First-principles data

Crystal	Case	Functional	net atomic charge of tin in the Hirshfeld scheme [e]	Lowest net Hirshfeld charge of an individual CH₃ ligand [e]	Highest Hirshfeld charge on any one methyl ligand [e]	Hirshfeld charge on the formato ligand [e]	Hirshfeld spin density on Sn	Hirshfeld spin population per methyl ligand (minimum value)
gaseous SnMe3(O2CH)⁺	doublet, cation of: (formato)trimethyltin	ωB97X-D3(BJ)	0.72	0.06	0.24	-0.08	0.12	0.04